DFT results

When the InGa₂As₃(112̄0) surface (space group No. 156) (8.2 Å film) is calculated with PBEsol, the IP is 5.0 eV. When the γ-LiAlO₂(0 0 1) surface (4.7 Å film) is calculated with PBEsol, the IP is 6.1 eV. We ran r²SCAN on the (100) surface of Cs2PdI6 (space group I4/mmm) (4.4 Å film) and found that its IP is 6.0 eV. We ran LDA on a sheet of SnO (space group Pmn21) (3 layers) and found that its IP is 5.3 eV. When SnO (P4/nmm) is measured, the ionisation energy is 4.65 eV (film, p-type, measured in air, photoelectron spectroscopy in air).